Calculated properties

[PBEsol] Ga2AlPAs2 (I-4m2, tetragonal), pressurized to 1 GPa: lowest optical phonon at the zone centre (negative if imaginary) = 75.67 cm⁻¹, mean lattice thermal conductivity at 300 K = 36.22 W/(m K), lattice thermal conductivity across the c axis at 300 K = 39.92 W/(m K), mean lattice thermal conductivity at 300 K with a single isotope of each element = 37.03 W/(m K)